Calculated properties

We ran r²SCAN on Ca4MgCdP2As2 in Cm (+1% biaxial strain in the (001) plane) and found that its hole effective mass (harmonic mean over directions) is 0.397 m₀, its total energy per atom referenced to zero strain is 1.552 meV atom⁻¹ and its mean in-plane stress σ∥ (positive = tensile) is 1.062 GPa. When Hf2ZrTiO8 in #12 (+1% biaxial strain in the (001) plane) is calculated with GAM, the hole effective mass (harmonic mean over directions) is 2.307 m₀. When InGaO3 in #36 (+2% biaxial strain in the (010) plane, other dimensions held) is calculated with rev-vdW-DF2, the hole effective mass (harmonic mean over directions) is 1.670 m₀, the total energy per atom referenced to zero strain is 8.052 meV atom⁻¹ and the mean in-plane stress σ∥ (positive = tensile) is 5.257 GPa. We ran LDA on Zn2SSe in #8 (-1% uniaxial strain along [100]) and found that its hole effective mass (harmonic mean over directions) is 0.333 m₀. We ran r²SCAN on Cd3Zn2Se2Te3 in #160 (+6.75% shear strain between [1-100] and [0001]) and found that its hole effective mass (harmonic mean over directions) is 0.332 m₀, its total energy per atom referenced to zero strain is 6.365 meV atom⁻¹ and its shear stress component is 0.991 GPa. We ran HISS on sodium niobium oxide (NaNbO3) in #221 (remark: doubtful) and found that its hole effective mass (harmonic mean over directions) is 1.403 m₀. When KNaCdSnS4 in C2 is calculated with GGA-PBEsol, the hole effective mass (harmonic mean over directions) is 2.696 m₀. We ran GGA-PBEsol on Ag2Bi2ZrO4Se2 in I4/mmm (+1.5% biaxial strain in the (001) plane, other dimensions held) and found that its hole effective mass (harmonic mean over directions) is 0.608 m₀, its median optical transition energy is 3.798 eV, its total energy per atom referenced to zero strain is 6.552 meV atom⁻¹ and its mean in-plane stress σ∥ (positive = tensile) is 4.430 GPa. When HfZr2PtSe8 in #10 is calculated with r²SCAN+D3(BJ), the hole effective mass (harmonic mean over directions) is 0.320 m₀. When Mg2LuBiO6 in #146 is calculated with HSE (remark: doubtful), the hole effective mass (harmonic mean over directions) is 1.980 m₀. We ran TASK on Ba2TlNbO6 in #148 (+1.6% uniaxial strain along [0001], other dimensions held) (remark: doubtful) and found that its hole effective mass (harmonic mean over directions) is 0.706 m₀. When NaBe2Zn2P3 in #160 (R3m order with 67% unlike pairs) is calculated with HLE16, the hole effective mass (harmonic mean over directions) is 0.420 m₀ and the median optical transition energy is 4.975 eV. When PbHg2MgTe4 in #160 is calculated with SOGGA (remark: doubtful: the gap is so narrow that the bands may be inverted), the hole effective mass (harmonic mean over directions) is 0.151 m₀. We ran HSE on KCaSbBr2Cl4 in #5 (remark: doubtful) and found that its hole effective mass (harmonic mean over directions) is 3.107 m₀. When BaSr2AlO4F in #140 (-2.4% biaxial strain in the (110) plane) is calculated with GGA-PBEsol, the hole effective mass (harmonic mean over directions) is 1.735 m₀, the total energy per atom referenced to zero strain is 11.22 meV atom⁻¹ and the mean in-plane stress σ∥ (positive = tensile) is -5.342 GPa. When NaBaLaBr6 in P3 (+1% biaxial strain in the (0001) plane) is calculated with GGA-PBEsol (remark: doubtful), the hole effective mass (harmonic mean over directions) is 0.836 m₀. When HgMgSe2 in Cmc21 is calculated with r²SCAN, the hole effective mass (harmonic mean over directions) is 0.600 m₀. We ran SCAN on LiMgFeO3 in #44 (remark: doubtful) and found that its hole effective mass (harmonic mean over directions) is 1.486 m₀. We ran rev-vdW-DF2 on LiH3O2 in C2/m (+0.75% biaxial strain in the (001) plane) (remark: doubtful) and found that its hole effective mass (harmonic mean over directions) is 3.446 m₀. When CaGa4O7 in #15 is calculated with GGA-PBEsol (remark: doubtful), the hole effective mass (harmonic mean over directions) is 1.686 m₀. When CaTiF6 in Fm-3m (+1% biaxial strain in the (001) plane) is calculated with WC (remark: doubtful), the hole effective mass (harmonic mean over directions) is 5.046 m₀. When Ba4Si2N4Br2ICl in P1 (on the lattice of Ba4C2N4Br2ICl) is calculated with r²SCAN (remark: doubtful), the hole effective mass (harmonic mean over directions) is 4.015 m₀. We ran GGA-PBEsol on B4SbAsP2 in #6 (+3% shear strain between [010] and [001]) (remark: doubtful: the gap is so narrow that the bands may be inverted) and found that its hole effective mass (harmonic mean over directions) is 0.335 m₀. When Pb5ZnSTe5 in P3m1 is calculated with GGA-PBEsol, the hole effective mass (harmonic mean over directions) is 0.815 m₀. When cadmium metaborate (CdB2O4) in #87 (-3.6% uniaxial strain along [001], other dimensions held) is calculated with rev-vdW-DF2, the hole effective mass (harmonic mean over directions) is 1.573 m₀. We ran WC on double perovskite MgLa2GeO6 (-3% biaxial strain in the (0001) plane, other dimensions held) (remark: doubtful) and found that its hole effective mass (harmonic mean over directions) is 1.681 m₀. When BaSr5O6 in #12 is calculated with HSE (remark: doubtful), the hole effective mass (harmonic mean over directions) is 1.108 m₀. We ran r²SCAN on KAgHgS2 in #12 (+1.5% biaxial strain in the (010) plane) (remark: doubtful) and found that its hole effective mass (harmonic mean over directions) is 0.348 m₀. We ran r²SCAN on PbSrTi2O6 in #123 (remark: doubtful) and found that its hole effective mass (harmonic mean over directions) is 1.410 m₀. When Ga2AlB2N5 in #44 (+3.6% shear strain between [010] and [001]) is calculated with r²SCAN (remark: doubtful), the hole effective mass (harmonic mean over directions) is 0.800 m₀. We ran HSE on MgScNO in #57 (at 6 GPa) (remark: doubtful) and found that its hole effective mass (harmonic mean over directions) is 0.492 m₀. We ran r²SCAN on Ti3SnO8 in #3 (-0.75% uniaxial strain along [100]) and found that its hole effective mass (harmonic mean over directions) is 1.480 m₀, its total energy per atom referenced to zero strain is 0.392 meV atom⁻¹ and its longitudinal stress in uniaxial tension (+) or compression (−) is -1.412 GPa.